DFT results

[r2SCAN] BaCaP4O12 [P2_1/c]: rms displacement of Ba along the a axis at 298 K = 0.088 Å, Ba rms displacement from equilibrium along b, ⟨u_b²⟩^(1/2), at 298 K = 0.106 Å, u_rms,∥c(Ba, 298 K) = 0.101 Å, rms displacement of Ca along the a axis at 298 K = 0.085 Å, Ca rms displacement from equilibrium along b, ⟨u_b²⟩^(1/2), at 298 K = 0.106 Å, u_rms,∥c(Ca, 298 K) = 0.093 Å
[r2SCAN] calcium pyrovanadate [P-1]: rms displacement of O along the a axis at 298 K = 0.099 Å, O rms displacement from equilibrium along b, ⟨u_b²⟩^(1/2), at 298 K = 0.110 Å, u_rms,∥c(O, 298 K) = 0.102 Å
[r2SCAN] KNaPrTaO5 [P4/nmm]: u_rms,∥c(Ta, 298 K) = 0.066 Å, u_rms of Ta perpendicular to c at 298 K = 0.069 Å, u_rms,∥c(O, 298 K) = 0.109 Å, u_rms of O perpendicular to c at 298 K = 0.091 Å
[r²SCAN+rVV10] kermesite (antimony oxysulfide) [P-1]: rms displacement of Sb along the a axis at 298 K = 0.121 Å, Sb rms displacement from equilibrium along b, ⟨u_b²⟩^(1/2), at 298 K = 0.104 Å, u_rms,∥c(Sb, 298 K) = 0.118 Å, rms displacement of O along the a axis at 298 K = 0.157 Å, O rms displacement from equilibrium along b, ⟨u_b²⟩^(1/2), at 298 K = 0.081 Å, u_rms,∥c(O, 298 K) = 0.114 Å